Calculated properties

Formula	Symmetry	Case	Method	Result
germanium(IV) oxide	Pna2$_{1}$, #33	(100) surface plane, 5.2 Å film	SevenNet-l3i5+D3(BJ) (machine-learned potential)	surface energy σ 0.7 J/m2
TiNi$_{4}$Cu$_{3}$	I4/mmm, #139	(100) surface plane, 3.6 Å film	PBEsol	electronic DOS in a window of about ±0.2 eV centered on the Fermi energy 0.703 states/eV per atom